First-principles data

1. reaction Mo((CH3)3CN)2(N(CH3)2)2(g) + 6 H2O2(g) → Mo(s) + 12 CO(g) + 21 H2(g) + 2 N2(g): r2SCAN+rVV10//rev-vdW-DF2 (remark: this method missed its lab check, putting depositions too far uphill) electronic reaction energy 7.04 eV, reaction free energy with each gas at 1 bar (200 °C) -15.73 eV, reaction free energy with each gas at 1 bar (300 °C) -19.44 eV, reaction free energy with each gas at 1 bar (400 °C) -23.18 eV